Calculated properties

LiInSi₂O₆ in #21 by PBEsol → lowest Γ-point phonon frequency excluding acoustic modes (imaginary reported as negative) 49.33 1/cm, direction-averaged optical dielectric constant 2.637, static refractive index n(0) averaged over directions 1.624
Rb2LuGaBr6 in R-3 by PET-OMAD-S (machine-learned potential) → lowest Γ-point phonon frequency excluding acoustic modes (imaginary reported as negative) 24.28 1/cm
Na₂AgAuSe₂ in #187 by PET-OMat-S (machine-learned potential) → lowest Γ-point phonon frequency excluding acoustic modes (imaginary reported as negative) 17.98 1/cm
In₂PbGeTe₂ in #8, +1% biaxial strain in the (001) plane by rVV10 → lowest Γ-point phonon frequency excluding acoustic modes (imaginary reported as negative) 24.78 1/cm